Computed values

According to TASK, the As_Al defect near the Al2O3/In0.5Ga0.5As(001) interface with cation termination (5.8 Å into the amorphous Al2O3 from interface 1, the upper cation-terminated (001) face of In0.5Ga0.5As against Al2O3, at a site bonded to 5 O) (remark: one site in one model; one charge is only metastable; includes a wider rearrangement of the stack; not converged with the cell's size; the same calculation in HSE06 missed its lab check) has a +2/0 CTL relative to the In0.5Ga0.5As VBM of -0.22 eV and a +1/0 CTL relative to the In0.5Ga0.5As VBM of -1.51 eV.